DFT results

Crystal	Space group	System	Theory	Remark	Result
CuGe₃Y₃	Imm2	-	DFT-r2SCAN	-	volume 21.5 Å^3/atom
HfScSn	P4/nmm	-	DFT-r2SCAN	-	volume 23.3 Å^3/atom
F₂Se₃SnSr₂ (011)	Pnma	-	DFT-r2SCAN	-	surface energy per unit area 0.33 J m⁻²
MgN₄Ti₃	Pm-3m	-	r²SCAN+rVV10	-	volume 9.4 Å^3/atom
half-Heusler AlLiSi	-	-	the Wannier-Mott model (on r²SCAN's masses and permittivity)	by the Wannier-Mott model	computed exciton binding energy included in the optical gap 0.01 eV
Ta2NbTe6	Cm	-	r²SCAN+D4	-	bulk modulus B0 37 GPa
CCo₂GeSc	Cmcm	-	DFT-r2SCAN	-	net magnetic moment μ 0.00 μ_B/atom
Cs4SCl2	I41/amd	Ba on Cs's site	a hydrogen-like model (on r²SCAN+rVV10's band mass)	a hydrogen-like estimate	HSE06 donor transition level of the dopant below the conduction-band minimum 0.14 eV; deepest defect energy level above the VBM or below the CBM, whichever is closer (DFT-HSE06) 0.14 eV
ZrNBr	R-3m	-	optB86b-vdW	-	density ρ 5.47 g/cm3; decomposition energy (negative if stable) -177 meV per atom
double perovskite NdO₆Sr₂Ta	-	-	DFT-HSE06	4f levels left out	computed direct gap Eg^dir 5.44 eV
Sr11PbV24O72	Pm	-	DFT-r2SCAN	-	density ρ 4.36 g/cm3; decomposition energy (negative if stable) 1 meV per atom; energy of cohesion 5.92 eV/atom
SrHfO3	Pnma	-	DFT-HSE06	-	net magnetic moment μ 0.00 μ_B/atom
Au₃Pd₄	Immm	-	DFT-r2SCAN	-	r2SCAN adsorption energy difference (OH minus OOH) -3.19 eV
Al₂Ga₄O₉	C2/m	-	r²SCAN+rVV10	-	weighted surface energy of the Wulff shape 1.25 J m⁻²; fraction of the Wulff shape covered by the predominant {hkl} family 48 %; flatness of the Wulff polyhedron 1.34; elongation of the equilibrium morphology 1.14; Wulff shape sphericity Ψ 0.836; E_f of a 5 nm nanoparticle -2.438 eV/atom
orthorhombic strontium plumbate (001)	Pnma	-	DFT-r2SCAN	-	surface energy per unit area 1.01 J m⁻²
NiO₄Ta	I4₁md	-	DFT-r2SCAN	-	maximum magnetic moment on an individual atom 0.97 μB; net magnetization 0.18 T; energy gain of the FM state over the most stable alternative spin configuration 28 meV per magnetic atom
CaGeSr	Pnma	-	derived from a search for surface states (r²SCAN)	-	bulk bandgap retention at the surface with a semilocal functional 53 %
Mg2Mn2Nb2O9	P-3c1	-	DFT-HSE06	-	computed band gap Eg 3.89 eV
Dy₆O₁₂W	R-3	-	DFT-r2SCAN	-	volume 13.5 Å^3/atom
CaSi(BO3)2	R-3	(10-14) surface	DFT-r2SCAN	-	ionization potential (IP) 6.97 eV
Fe₂GaNi₅ (112)	P4/mmm	-	DFT-r2SCAN	-	vacuum work function 4.86 eV
CoNbO₈Sr₄	Cmmm	-	DFT-r2SCAN	-	G 83 GPa; E 208 GPa
Ge₂Mn₁₃ (001)	P-1	-	DFT-r2SCAN	on (001), next to Mn	kinetic barrier to dissociation of surface-bound H₂O with the r2SCAN meta-GGA 0.45 eV; adsorption energy ΔE_ads of H₂O dissociated into neighboring fragments, calculated with r2SCAN -2.01 eV; r2SCAN saddle-point energy for H₂O dissociation -0.274 eV
Al5C3N	P63mc	-	DFT-HSE06	-	net magnetic moment μ 0.00 μ_B/atom